Simulation summary

GeBi2Te4, two-dimensional structure, in-plane uniaxial ε = -0.5%, ⊥ shortest lattice translation / HSE06@PBE / calculated band gap 0.74 eV
ordered MnGa0.75Al0.25 [Pmmm] / rSCAN / calculated band gap 0.00 eV
Pt2NCl [P-4m2] / DFT (PBEsol) / calculated band gap 0.00 eV
Ni2OTe [P21/m] / PBE+U / calculated band gap 0.00 eV